formula, system, method, remark, result
formation of CH3O* and H* from CH3OH* on the Ir(111) slab with EtCp preadsorbed at a surface density of 1.9 nm⁻², 1.61 nm² cell, RPBE//rev-vdW-DF2, not checked against measurements, ΔEr (each adsorbed species calculated separately) 0.14 eV
reaction Ru(cyclo[C(CH2CH2)CHCHCHCH])(EtCp)* → Ru(EtCp)* + cyclo[C(CH2CH2)CHCHCHCH]* on Al/Ru-terminated RuAl(110), -, optB88-vdW//rev-vdW-DF2, "this method puts whole depositions too far uphill; an adsorbate's ring lies on the surface, and has nearly left its metal", ΔEr (each adsorbed species calculated separately) -0.63 eV
SiBr3I(ads) → SiBr3(ads) + I(ads) on tetragonal MoSi2(110) (Mo/Si termination), -, optB88-vdW//rev-vdW-DF2, not checked against measurements, ΔEr (each adsorbed species calculated separately) -0.56 eV
(110) surface of silicon with every outermost atom terminated by a single hydrogen atom, "etch step (*Si)(*SiH)SiF2 + F2(g) → (*Si)SiF3 + *SiHF (F2 breaking the Si-Si chain bond; once the site has reacted with 1 HF), 1.25 nm² cell", r2SCAN+rVV10, not checked against measurements; the molecule's second half may instead land elsewhere or escape, E(product) − E(separated reactants) -7.61 eV
"Si-rich hydrogenated amorphous silicon nitride (a-SiN:H, 13 at.% H, Si52N56H16 supercell)", "reaction Si-H + NH3 → Si-NH2 + H2 of one molecule with one Si-H bond, at one 1.48 Å bond picked for a low transition state, with the attacked Si bonded to 1 H and 3 N, and the leaving H to 1 Si", PBE0-D3(BJ) on r2SCAN+rVV10 geometries, the same calculation in r2SCAN+rVV10 missed its lab check on reaction energies; the glass is a bond-switching model, "ΔE_rxn (vs. free molecule + empty glass, by-product removed to the gas phase, negative = favourable) -0.59 eV"
the reaction Al(N(CH3)2)* + H* → Al* + HN(CH3)2* on Al/Cu-terminated θ-CuAl2(101), -, optB88-vdW//rev-vdW-DF2, this method puts whole depositions too far uphill, ΔEr (each adsorbed species calculated separately) 0.23 eV
dissociation of adsorbed NO into adsorbed N and O on Al-terminated Ni2Al3(10-11), -, rev-vdW-DF2, not checked against measurements, ΔEr (each adsorbed species calculated separately) -3.49 eV
decomposition of surface-bound CH3CHO to surface-bound CH3CO and hydrogen adatom on Pt(111), -, RPBE//rev-vdW-DF2, not checked against measurements, ΔEr (each adsorbed species calculated separately) -0.99 eV
the reaction HCHO* → HCO* + H* on Mo(110) precovered with 1.7 C6H6 per nm², 1.75 nm² cell, rev-vdW-DF2, not checked against measurements, ΔEr (each adsorbed species calculated separately) -0.49 eV
the reaction W(C6H6)* → W(cyclo[CCHCHCHCHCH])* + H* on W(110), -, r2SCAN+rVV10//rev-vdW-DF2, "this method puts whole depositions too far uphill; an adsorbate's ring lies on the surface, and has nearly left its metal", ΔEr (each adsorbed species calculated separately) -0.67 eV
reaction Ti(N(CH3)2)2Cl2* + SiH3* → Ti(N(CH3)2)2Cl* + SiH3Cl* on Si/Ti-terminated Ti5Si3(0001), -, RPBE//rev-vdW-DF2, this method puts whole depositions too far uphill; the program warned about an electronic state, ΔEr (each adsorbed species calculated separately) 0.07 eV
reaction Al(acac)* → Al* + acac* on Al-terminated NiAl(100), acac: acetylacetonate, optB88-vdW//rev-vdW-DF2, this method puts whole depositions too far uphill, ΔEr (each adsorbed species calculated separately) -0.73 eV
CHNH2* → NH2* + CH* on D0₂₃ ZrAl3(110) (Al-terminated), -, optB88-vdW//rev-vdW-DF2, not checked against measurements, ΔEr (each adsorbed species calculated separately) -1.76 eV
the reaction CH3CH2CH3* → CH3CH2CH2* + H* on Si-terminated Mo5Si3(110), -, RPBE//rev-vdW-DF2, not checked against measurements, ΔEr (each adsorbed species calculated separately) 0.13 eV
the reaction Si3H8* → SiH3SiHSiH3* + H* on Co/Si-terminated CoSi(100) precovered with 0.6 iPr-dad per nm², "1.56 nm² cell, iPr-dad: 1,4-diisopropyl-1,4-diazabutadiene", rev-vdW-DF2, not checked against measurements; an adsorbate has partly split; an adsorbed state may be short-lived; it may split as it lands, ΔEr (each adsorbed species calculated separately) -0.64 eV
ZrSiO4 in non-crystalline form, "reaction Zr-O + NH3 → Zr-NH2 + H-O of one molecule with one Zr-O bond, mean over 3 typical bonds", r2SCAN+rVV10, this method missed its lab check on reaction energies; a learned potential made the glass; the search is unsure in glasses with a metal; at some sites the attacked bond doesn't fully break; at some sites it includes a lasting rearrangement of the glass, "energy of reaction from the separated gas molecule and glass, negative when energetically favored 0.89 eV"
hydroxylated monoclinic HfO2(-111) surface bearing 2.3 terminal OH and 2.3 bridging OH per nm², "reaction O-H* + ZrBr4 → O-ZrBr3* + HBr (first ligand exchange), 1.31 nm² cell", RPBE//r2SCAN+rVV10, not checked against measurements; other bonds change too, "final-state energy with the by-product desorbed, referenced to the isolated reactants -0.10 eV; E(adsorbed products before desorption) − E(separated reactants) -0.05 eV; desorption energy E_des of the gaseous product -0.06 eV"
β-phase Si3N4 (0001) surface functionalized with chlorine at 6.0 atoms/nm² and NH at 6.0 groups/nm², "etch step (*N)2SiCl2 + HF(g) → (*N)SiCl2F + *NH (HF breaking the Si-N back bond; once the site has reacted with 1 HCl; the site also has a dative bond to *NH2), 1.50 nm² cell", HSE06-D3(BJ)//r2SCAN+rVV10, not checked against measurements; other bonds change too, product energy relative to the separated reactants at the best site found -1.91 eV
reaction Mo((CH3)3CN)2* → Mo((CH3)3CN)* + (CH3)3CN* on Mo/N-terminated β-Mo2N(001), -, RPBE//rev-vdW-DF2, this method puts whole depositions too far uphill; the program warned about an electronic state, ΔEr (each adsorbed species calculated separately) 1.34 eV
amorphous GeS2, "reaction S-S + HCl → S-Cl + H-S of one molecule with one S-S bond, mean over 3 typical bonds", PBE0-D3(BJ) on r2SCAN+rVV10 geometries, the same calculation in r2SCAN+rVV10 missed its lab check on reaction energies; a learned potential made the glass; many such bonds gave no path, "energy of reaction from the separated gas molecule and glass, negative when energetically favored 0.47 eV"
otherwise clean GaAs(001) with the β2(2×4) reconstruction, "reaction PH2* + H* → PH* + H2(g) (elimination from an adsorbed fragment; the group's H leaves with the other site's H) at a threefold atom at the trench's edge and the dimer atom that it bears (Ga-PH2 and As-H), 2.55 nm² cell", r2SCAN+rVV10, not checked against measurements, reaction energy to the separated products at the best site found 0.84 eV
CH3CH2OH* dissociation to CH3CH2O* + H* on CH3/Ru(0001) with 5.9 CH3 species/nm², 1.02 nm² cell, optB88-vdW//rev-vdW-DF2, not checked against measurements, ΔEr (each adsorbed species calculated separately) -0.75 eV
clean InN(0001)-2×2 with In adatoms, "reaction NH2N(CH3)2(g) → NH2* + N(CH3)2* (dissociative adsorption; NH2 goes to the In rest atom and N(CH3)2 to the In adatom) at an adatom and the nearest rest atom (bare In and bare In), 1.30 nm² cell", r2SCAN+rVV10, not checked against measurements; its electronic state is in doubt, energy of the product relative to the separated reactants -2.85 eV
"hydroxylated MgO(111), with 13.1 bridging OH per nm²", "reaction O-H* + O-Mg(OH)* → (O)2Mg* + H2O (condensation; following O-H* + MgCp2 → O-Mg(C5H5)* + CpH and then O-Mg(C5H5)* + H2O → O-Mg(OH)* + CpH; the grafted Mg is bonded to one O and two OH of the surface), 0.91 nm² cell", rev-vdW-DF2//r2SCAN+rVV10, not checked against measurements; other bonds change too, reaction energy to the separated products 2.19 eV